Calculated properties

Within DD-RSH-CAM, the O vacancy in double perovskite Sr₂SmSbO₆ (site 4e at 0.18 0.03 0.27) (remark: further charges may be stable; 4f levels left out) is found to have a transition level above valence band (+2/0) of 4.03 eV and a transition level below conduction band (+2/0) of 3.13 eV.